Task: estimate the RS-DDH result for InGaBAlP4 [Pm, #6] (ε = -3.6% along [001], all other strain components zero).
Answer: theoretical bandgap energy 1.2 eV

Q: What does HSE06 give for CuNaF2 [R-3m, #166]?
A: The theoretical bandgap energy is 3.6 eV.